First-principles data

| Compound | Space group | Case | Theory | Remark | Result |
|---|---|---|---|---|---|
| a-InZnO (In:Zn = 1:1) | - | O atom (bonded to 1 In and 3 Zn; 2.96 Å from the defect) at an O vacancy holding one H (charge -1; as H on metal; the missing O was bonded to 1 In and 2 Zn; nearest metals Zn at 1.7 Å, Zn at 1.9 Å, In at 2.1 Å, Zn at 3.3 Å and Zn at 3.5 Å) | HSE06 on r2SCAN geometries | such values missed their lab check; a learned potential made the glass; it may ionize in a larger cell; metals trap two of the electrons, and in HSE06 such forms are almost never as stable as charge +1 | quadrupole coupling C_Q of ¹⁷O -2.35 MHz |
| a-HfO$_2$/a-Al$_2$O$_3$ interface with a nearby oxygen vacancy | - | 5.5 Å from interface 1 on the amorphous HfO$_2$ side | TASK | one site in one model; a metastable level in HSE06; a lower structure may be missing; the same calculation in HSE06 missed its lab check | transition level above valence band of amorphous HfO2 (+2/+1) 4.21 eV |
| TiSi$_2$O$_6$ in the amorphous state | - | one N2 molecule, lowest-energy solute site in one amorphous cell, centred 3.07 Å from the nearest atom of the solute-free host, minimum solute–host separation r(N–O) = 2.94 Å | PBE0-D3(BJ) on r2SCAN+rVV10 geometries | not checked against measurements; a learned potential made the glass | solution energy (from the free gas, negative if bound) -0.30 eV |
| w-AlN | - | pair made of a gallium dopant on an aluminum site and a boron dopant on an aluminum site, charge +1, spin 1/2, about C1 symmetry, nucleus: Al with 4 N at 1.86 to 1.88 Å, 1.88 Å from the atom with the most spin, the lower in isotropic coupling's size of 2 such | HSE | - | net spin on the atom (in its Voronoi cell) 0.000 electrons; net s spin on the atom (in its PAW sphere) -0.003 electrons; net p spin on the atom (in its PAW sphere) -0.005 electrons; net d spin on the atom (in its PAW sphere) 0.005 electrons |
| bare Ta(110) slab | - | surface Ta atom (bonded to 10 Ta, and to 2 C and W of the adsorbate; 0.1 Å above the adsorbate-free surface's top heavy atom) beside reacted W(CO)6 (split into C5O5W (on Ta) and CO (on Ta)), surface coverage 0.81 nm⁻² | RPBE ΔSCF on r2SCAN+rVV10 geometries | its lab check passed, but had no case like this; other products may be lower | core-level Ta 4f7/2 binding energy (from the Fermi level, calibrated to one measured line) 22.26 eV; core-level Ta 4f7/2 binding-energy shift (relative to the substrate's own line) 0.70 eV |
| monoclinic Ga$_2$O$_3$ | - | cadmium dopant on a gallium site, minimum-energy configuration at every charge state | HSE | the supercell may bias an open shell's anisotropy; not checked against measurements | slope of the formation energy with tensile biaxial strain in the (001) plane (charge 0) -167 meV/%; slope of the formation energy with tensile strain under uniaxial stress along [100] (charge 0) -40 meV/% |
| 3C-SiC | F-43m | vacancy of C next to interstitial H, 3C polytype, charge +1, Cs but nearly C2v symmetry | RPBE at r2SCAN's lattice | - | bond length H-Si (the shortest at the defect, 90-site cell, one k-point) 1.619 Å |
| amorphous InGaZnO$_4$ generated with a cooling rate of 270 K/ps | - | Ga atom (bonded to 5 O; 3.39 Å from the defect) at two interstitial H from a split H2 (charge 0; as one H on metal and a hydroxyl; the metals nearest to either H are Zn at 1.7 Å, In at 2.1 Å, Zn at 2.5 Å, Zn at 2.5 Å and In at 2.7 Å) | r²SCAN | such values missed their lab check; a learned potential made the glass | quadrupole coupling C_Q of ⁷¹Ga -24.8 MHz; field-gradient asymmetry η 0.39 |
| bare Rh(111) slab | - | Br atom (bonded to Ti, and to 3 Rh of the surface) of intact adsorbed TiBr4, surface coverage 1.01 nm⁻² | r2SCAN ΔSCF on r2SCAN+rVV10 geometries | not checked against measurements; partly dissociated, with a bond stretched by over 18% | core-level Br 3d5/2 binding-energy shift (relative to Br bonded to Ti in gaseous TiBr4, after adding the adsorbate-free surface's work function) -1.96 eV; initial-state part of the Br 3d5/2 shift (relative to Br bonded to Ti in gaseous TiBr4, after adding the adsorbate-free surface's work function) 0.67 eV; final-state (screening) part of the Br 3d5/2 shift (relative to Br bonded to Ti in gaseous TiBr4, after adding the adsorbate-free surface's work function) -2.63 eV |
| gas-phase oxidative addition of GeH$_4$ to Ru(CO)$_3$ to form RuH(GeH$_3$)(CO)$_3$ | - | - | transition-state theory with Eckart tunneling on PBE0-D3(BJ)//ωB97X-D3(BJ) | the same calculation in ωB97M-V missed its lab check on rates; in ωB97M-V at 300 °C it's limited by collisions, so only an upper bound; overstated, as the saddle lies below the reactants; may be far slower at low pressure | log10 of the rate constant in cm³ molecule⁻¹ s⁻¹ (100 °C, high-pressure limit) -9.5; log10 of the rate constant in cm³ molecule⁻¹ s⁻¹ (200 °C, high-pressure limit) -9.5; log10 of the rate constant in cm³ molecule⁻¹ s⁻¹ (300 °C, high-pressure limit) -9.4; log10 of the rate constant in cm³ molecule⁻¹ s⁻¹ (400 °C, high-pressure limit) -9.4 |
| fluorinated m-HfO$_2$($\bar{1}$11) (18.3 F/nm²) | - | one impact of a neutral 25 eV Ar atom, incident at 55° from the normal, on a line that passes 1.85 Å from F 1.2 Å above the top and 0.91 Å from F 0.9 Å above the top, slab at 0 K | r²SCAN | not checked against measurements; one trajectory, not a mean | lasting energy change (of the relaxed slab and whatever left it, at rest, over the untouched slab and the free projectile) 0.63 eV |
| amorphous ZrSiO4 | - | reaction Si-O + H2 → Si-H + H-O of one molecule with one Si-O bond, at one 1.59 Å bond picked for a low transition state, with the attacked Si bonded to 4 O, and the leaving O to 1 Si and 1 Zr at an angle of 126° to the bond, before the molecule comes | r2SCAN+rVV10 | a learned potential made the glass | Bader charge of the attacked Si 3.23 e; Bader charge of the leaving O -1.49 e |
| H diffusion along the Σ11 (113)[1-10] symmetric tilt grain boundary in bcc Mo | - | - | GGA-PBEsol | the same calculation in r2SCAN missed its lab check | energy of the substitutional H above the most stable state of H there 1.25 eV; energy of the interstitial H above the most stable state of H there 0.00 eV |
| RuSi | Pm$\bar{3}$m | interstitial manganese diffusion | PBEsol on r2SCAN geometries | not checked against measurements | migration barrier (in all three dimensions) 0.16 eV; solution energy at the highest saddle (against bulk Mn) 6.25 eV; energy of the true interstitial above the lowest form, where it takes a host atom's site 0.00 eV; migration barrier as a true interstitial, never resting on a host atom's site 0.16 eV |
| a-In–Ga–Zn–O with cation ratio In:Ga:Zn = 2:1:3 | - | Zn atom (bonded to 4 O; to 5 O without the defect; 3.64 Å from the defect) at interstitial H (charge -1; as H on metal; nearest metals Zn at 1.7 Å, Zn at 1.8 Å, Zn at 1.9 Å, Ga at 3.5 Å and In at 3.5 Å) | r²SCAN | such values missed their lab check; a learned potential made the glass; usually not the lowest form at this charge; includes a lasting rearrangement of the glass | quadrupole coupling C_Q of ⁶⁷Zn -21.8 MHz; field-gradient asymmetry η 0.74 |
| β-Si$_3$N$_4$ | P6$_3$/m | pair made of interstitial hydrogen and a silicon antisite on the nitrogen site, on N bonded to 3 Si at 1.74 Å on average, magnetization 1 μB per cell at charge -1 and 0 μB per cell at charge -2, not the lowest-energy form at charge -1 | HISS | one charge is never the lowest (negative U); the pair isn't bound at some charges; such values missed their lab check | relaxation energy (charge -1, from the geometry of charge -2) 1.15 eV; Huang Rhys factor (charge -1, from the geometry of charge -2) 34; effective phonon energy (charge -1, along the -1/-2 configuration coordinate) 29 meV; relaxation energy (charge -2, from the geometry of charge -1) 1.49 eV; Huang Rhys factor (charge -2, from the geometry of charge -1) 38; effective phonon energy (charge -2, along the -1/-2 configuration coordinate) 35 meV |
| diamond cubic Si | - | pair made of interstitial lithium and gold at a substitutional site, overall spin moment 2 μB when the defect charge is 0, 1 μB when it is -1 | HSE | the spin is unsure; the carrier changes its orbital on the way; from an extrapolated curve; such barriers missed their lab check, and real ones can be far lower | classical capture barrier from the configuration-coordinate curves (hole capture at charge -1) 0.94 eV |
| interstitial Y atom in hydrogenated amorphous silicon containing 10 at.% hydrogen | - | q = +1, E$_F$ = E$_g$/2 above the VBM, average of the lowest-energy sites of all cells | r2SCAN+rVV10 on r2SCAN geometries | not checked against measurements; a learned potential made the glass; the glass settled further in some cells | solution energy (against bulk Y) -1.47 eV; solution energy (against a free Y atom) -5.81 eV |
| Y-doped GaAs (F-43m, 6.25% of Ga sites substituted, 1.4×10²¹ cm⁻³) | - | periodically repeated neutral dopants, lattice constants fixed at the undoped r2SCAN values, no SOC | TASK on r2SCAN geometries | not checked against measurements | energy of the conduction valley at L relative to the band edge (undoped host) 0.340 eV; change on doping in the energy of the conduction valley at L relative to the band edge -0.068 eV |
| W substituting for Hf near the interface of amorphous HfO$_2$ on single-layer WS$_2$ | - | 2.3 Å into the amorphous HfO2 from interface 1, at a site bonded to 6 O, Fermi level at the VBM of monolayer WS2, against bcc W and hcp Hf | r2SCAN+rVV10 | one site in one model; not converged with the cell's size; not checked against measurements | formation energy (charge +2) 1.74 eV |
| Pt(cyclo[C(CH$_2$)CHCHCHCH])/Pt(111) | - | - | optB88-vdW//rev-vdW-DF2 | the same calculation in rev-vdW-DF2 missed its lab check; an adsorbate's ring lies on the surface, and has nearly left its metal | formation energy (against Pt(s), CH4(g) and H2(g)) 5.80 eV |
| a-In–Ga–Zn–O with cation ratio In:Ga:Zn = 1:4:1 | - | Zn atom (neighbours O at 1.91, 2.23 and 2.26 Å; H at 1.73 Å; nearest metal Ga at 2.91 Å; 1.73 Å from the defect) at an O vacancy holding two H (charge 0; as two H on metals; the missing O was bonded to 1 In, 1 Ga and 1 Zn; nearest metals Zn at 2.1 Å, Ga at 2.2 Å, In at 2.6 Å, Ga at 2.8 Å and Zn at 3.1 Å) | r²SCAN | not checked against measurements; a learned potential made the glass; with the core hole its sign may differ | initial-state Zn 1s binding-energy shift (relative to its element's mean in the defect-free film) 0.85 eV; initial-state Zn 1s binding-energy shift (relative to the same atom without the defect) 0.35 eV |
| reaction ScCp3(g) + SiH3CH3(g) → ScSi(s) + 43/14 CpH(g) + 9/14 CH4(g) | - | - | CCSD(T) with measured sublimation enthalpies and rev-vdW-DF2's formation energy of the solid | - | reaction enthalpy at 298 K 1.83 eV |
| gas-phase dissociation Mg(OH)(acac)⁺ → Mg(acac) + OH⁺ | - | acac: acetylacetonato | ωB97M-V//ωB97X-D3(BJ) | not checked against measurements | dissociation energy at 0 K 9.44 eV |
| Co substituted for W at the (211) twin boundary of C11b-type WSi$_2$ | - | 0.85 nm² per solute atom | GGA-PBEsol | not checked against measurements | segregation energy from a substitutional site in bulk WSi2 (negative if bound) (most stable site) -0.96 eV |
| hydroxylated α-Al$_2$O$_3$(0001) surface bearing 15.3 bridging OH per nm² | - | reaction O-H* + O-AlH2(NEtMe2)* → (O)2AlH(NEtMe2)* + H2 (later ligand exchange; following O-H* + AlH3(NEtMe2) → O-AlH2(NEtMe2)* + H2; the grafted Al is bonded to one O and one OH of the surface), calculated in a cell of 1.37 square nanometers | rev-vdW-DF2//r2SCAN+rVV10 | not checked against measurements; the product probably has a lower form | reaction energy (to the separated products) -0.36 eV; reaction energy (to the adsorbed products, before desorption) -0.46 eV; desorption energy of the gaseous product 0.09 eV |
| rutile (TiO$_2$) | - | osmium dopant on a titanium site, overall spin moment 0 μB when the defect charge is +4, 1 μB when it is +3 | HISS | an unsure charge correction; depends on the cell's size; the host also self-traps holes; such values missed their lab check | vertical photoionization energy (hole release from charge +4) 1.70 eV |
| Ga/1T-ZrS$_2$ monolayer (single adatom) | - | - | transition-state theory on HSE06//r2SCAN+rVV10 with r2SCAN+rVV10's prefactor | the same calculation in r2SCAN+rVV10 missed its lab check on barriers; the program warned about an electronic state; may depend on the cell and k-mesh; only a scale, as the barrier is under 3 kT | rate per path of hopping in the easiest direction (250 °C) 1e+11 s⁻¹; rate per path of hopping in the easiest direction (400 °C) 2e+11 s⁻¹ |
| orthorhombic Sb$_2$Se$_3$ | Pnma | bismuth dopant on a selenium site, substituting at Wyckoff site 4c with 3 Sb around it at a mean 2.87 Å, best-case growth environment for doping, Bi at -0.37 eV and Se at -0.48 eV versus their elemental reservoirs | r2SCAN+rVV10 with HSE06 band edges | not checked against measurements | formation energy with Fermi level at valence band top (charge -1) 2.04 eV |
| Ta2C | P-3m1 | Ge migration by the vacancy mechanism, on Ta's site, paired with a vacancy of Ta | PBEsol on r2SCAN geometries | not checked against measurements | solute-vacancy binding energy (positive if they attract) 1.39 eV |
| aqueous [Zr(H3SiO4)2(H2O)6]²⁺ | - | dodecahedral, singlet, ligand bound by 2 O, protonated at O ×6; ligand, in any protonation state: silicate | B3LYP-D4/C-PCM with no outer waters | - | shortest bond length from Zr to the ligand's O 1.998 Å; longest bond length from Zr to the ligand's O 2.006 Å; shortest bond length from Zr to water 2.287 Å; longest bond length from Zr to water 2.376 Å |
| a-InZnO (In:Zn = 1:5) | - | Zn atom (bonded to 4 O; 3.18 Å from the defect) at interstitial H (charge +1; as a hydroxyl; nearest metals Zn at 2.3 Å, Zn at 2.4 Å, Zn at 2.6 Å, Zn at 2.7 Å and Zn at 2.8 Å) | HSE06 on r2SCAN geometries | such values missed their lab check; a learned potential made the glass; includes a lasting rearrangement of the glass; the sign means little, as η is near 1 | quadrupole coupling C_Q of ⁶⁷Zn -15.6 MHz |